Task: estimate the DFT-HSE06 result for Si-on-Al substitutional defect near the amorphous Al$_{2}$O$_{3}$/amorphous SiO$_{2}$ heterointerface (d = 4.9 Å from interface 2 into a-Al$_{2}$O$_{3}$, local coordination 5 × O) (remark: one site in one model; a metastable level; the glass itself may hold the carrier; includes a wider rearrangement of the stack; this method missed its lab check; includes rebonding).
Answer: E − E$_{V}$ of amorphous Al$_{2}$O$_{3}$ for the vertical 0 → +1 transition 1.99 eV, Franck-Condon relaxation energy in charge state +1 after the vertical transition from 0 3.19 eV and mass-weighted displacement ΔQ between charge states +1 and 0 8.8 amu^½ Å